First-principles data

[DFT-r2SCAN] triclinic Cd2P2O7·2H2O (space group P-1, No. 2): mean Bader charge (Cd) = 1.46 e, mean Bader charge (H) = 0.63 e, mean Bader charge (P) = 3.86 e, mean Bader charge (O) = -1.46 e
[DFT-r2SCAN] Rh4AgIn5 (space group P4/mmm): electrons per atom (filled shells, In 5p) = 2.1, band centre from the Fermi level (filled shells, In 5p) = -4.17 eV
[DFT-r2SCAN] orthorhombic HfTa3Nb intermetallic (space group Cmcm, No. 63): bulk modulus = 171 GPa
[DFT-r2SCAN] NbNiAl (space group Imma): elastic constant (C11) = 392 GPa, elastic constant (C12) = 84.8 GPa, elastic constant (C13) = 102 GPa, elastic constant (C22) = 351 GPa, elastic constant (C23) = 110 GPa, elastic constant (C33) = 358 GPa
[DFT-r2SCAN] monoclinic potassium cadmium neptunium oxide K2CdNp3O12 (space group C2/m, No. 12): nearest neighbours (Np–O) = 1.87 Å, nearest neighbours (Cd–O) = 2.25 Å, nearest neighbours (K–O) = 2.85 Å
[DFT-r2SCAN] rhombohedral Sc3Ru4Sn intermetallic (space group R-3m, No. 166): states at Fermi level with spin-orbit coupling = 0.64 per eV per atom
[DFT-HSE06] KAlH4 (space group I41/a): theoretical least direct gap = 6.14 eV, theoretical band gap with spin-orbit coupling = 5.84 eV
[r²SCAN+rVV10 shifted to the HSE06 gap] C18H21O6P (space group P1): refractive index at long wavelengths = 1.66, electronic permittivity = 2.76, refractive index at 589 nm = 1.69, birefringence at long wavelengths = 0.182, birefringence at 589 nm = 0.200, Abbe number = 35
[DFT-r2SCAN] orthorhombic yttrium cobalt iridium silicide Y2CoIrSi4 (space group Amm2, No. 38): colour CIELAB (L*) = 73, colour CIELAB (a*) = 3, colour CIELAB (b*) = 4, colour CIELAB (C*) = 5
[DFT-r2SCAN] hexagonal YNiIn intermetallic (space group P-62m, No. 189): electrons per atom (filled shells, Y 4d) = 2.2, band centre from the Fermi level (filled shells, Y 4d) = -2.05 eV, electrons per atom (filled shells, Ni 3d) = 8.9, band centre from the Fermi level (filled shells, Ni 3d) = -1.59 eV, electrons per atom (filled shells, In 5s) = 1.1, band centre from the Fermi level (filled shells, In 5s) = -5.89 eV
[DFT-r2SCAN] cubic Sr3Pd4Ga4 intermetallic (space group I-43m, No. 217): formation energy = -0.73 eV/atom
[DFT-r2SCAN] orthorhombic rubidium lithium fluoride Rb2Li3F5 (space group Ibam, No. 72): volume = 16.6 Å³/atom
[DFT-r2SCAN] orthorhombic Pd5AuZn6 intermetallic (space group Cmmm, No. 65): mean Bader basin volume (Pd) = 16.7 Å³, mean Bader basin volume (Au) = 19.2 Å³, mean Bader basin volume (Zn) = 11.3 Å³
[r²SCAN+U] triclinic CoEr2O14S2Te2 (space group P-1, No. 2): bulk over shear modulus = 1.59, longitudinal sound speed = 4.14 km/s, transverse sound speed = 2.42 km/s, mean sound speed = 2.68 km/s, Debye temperature = 337 K, minimum lattice thermal conductivity = 0.89 W/(m K)
[DFT-r2SCAN] tetragonal lanthanum gold zinc germanide La2Au3Zn4Ge (space group P-4m2, No. 115): colour CIELAB (L*) = 82, colour CIELAB (a*) = 0.00, colour CIELAB (b*) = 4, colour CIELAB (C*) = 4
[DFT-r2SCAN] hexagonal scandium palladium aluminum germanide Sc3PdAl3Ge2 (space group P-62m, No. 189): states at the Fermi level per eV per atom of its element (Sc 3d) = 0.72, states at the Fermi level per eV per atom of its element (Pd 4d) = 0.25, states at the Fermi level per eV per atom of its element (Al 3p) = 0.25, states at the Fermi level per eV per atom of its element (Ge 4s) = 0.029, states at the Fermi level per eV per atom of its element (Ge 4p) = 0.15
[DFT-r2SCAN] tetragonal La2YPd4Sn3 intermetallic (space group P-4m2, No. 115): interband ε2 (3 eV) = 9.6, interband ε2 (5 eV) = 7.2
[DFT-r2SCAN] tetragonal CsKLi12Na2O16Si4 (space group I4/m, No. 87): distance to the next valence band = 0.01 eV
[DFT-r2SCAN] tetragonal La5Ir2AgIn2 intermetallic (space group P4/mbm, No. 127): colour CIELAB (L*) = 76, colour CIELAB (a*) = 2, colour CIELAB (b*) = 3, colour CIELAB (C*) = 3
[DFT-r2SCAN] tetragonal magnesium nickel phosphide MgNi4P3 (space group P4/mmm, No. 123): wavelength (dip in reflectance) = 540 nm, reflectance (dip in reflectance) = 35 %
[DFT-r2SCAN] monoclinic GeLi4O6Ru (space group C2, No. 5): electron effective mass = 3.60 m_e
[DFT-r2SCAN] tetragonal Y5Ag4Ga intermetallic (space group P4/mmm, No. 123): width of hyperbolic range = 0.00 eV, mean interband ε2 from 800 to 2500 nm = 34
[DFT-HSE06] monoclinic francium iron sulfide FrFeS2 (space group C2/c, No. 15): theoretical least direct gap = 2.83 eV, theoretical band gap with spin-orbit coupling = 2.58 eV
[DFT-r2SCAN] cubic Ba3SrPd intermetallic (space group Pm-3m, No. 221): nearest neighbours (Ba–Pd) = 3.20 Å, nearest neighbours (Ba–Sr) = 4.53 Å
[r²SCAN+rVV10] Cs2Cd2S3 (space group C2/m): volume = 30.8 Å³/atom
[r²SCAN+rVV10] orthorhombic cesium lithium chloride CsLi2Cl3 (space group Pbcn, No. 60): hole mass (along b) = 1.1 m_e, hole mass (along c) = 5.1 m_e, hole mass (along a) = 45 m_e
[r²SCAN+U] α-FeNaO2: bulk modulus = 128 GPa
[r²SCAN+rVV10] InGa4I5 (space group Immm): formation energy = -0.30 eV/atom
[r²SCAN+rVV10] Nb(PF6)F4 (space group P-1): volume = 13.1 Å³/atom
[DFT-HSE06] orthorhombic lanthanum plutonium oxide La3PuO8 (space group Cmcm, No. 63): theoretical least direct gap = 3.03 eV
[r²SCAN+rVV10] rhombohedral NaSSbTe (space group R3m, No. 160): quadrupole coupling size (Sb) = 2.56 MHz, highest NQR line (Sb) = 0.767 MHz, field gradient Vzz (Te) = 3.26 ×10²¹ V/m², field gradient's asymmetry (Te) = 0.00, field gradient Vzz (S) = -2.08 ×10²¹ V/m², field gradient's asymmetry (S) = 0.00
[DFT-r2SCAN] orthorhombic Cu2In3NiSc2Zr (space group Amm2, No. 38): states at the Fermi level per eV per atom of its element (Sc 3d) = 0.71, states at the Fermi level per eV per atom of its element (Zr 4d) = 1.22, states at the Fermi level per eV per atom of its element (Ni 3d) = 0.31, states at the Fermi level per eV per atom of its element (Cu 3d) = 0.12, states at the Fermi level per eV per atom of its element (In 5s) = 0.016, states at the Fermi level per eV per atom of its element (In 5p) = 0.24